| Compound | Space group | Case | Method | Result |
|---|---|---|---|---|
| FeCoNi2B4 | Cm | - | LDA (VWN) | calculated band gap 0.00 eV |
| Ti-Ta-Mo compound TiTa₃Mo₄ | Cmm2 | -0.5% isotropic strain within the (010) plane | r2SCAN | mean atomic volume 16.5 Å^3/atom |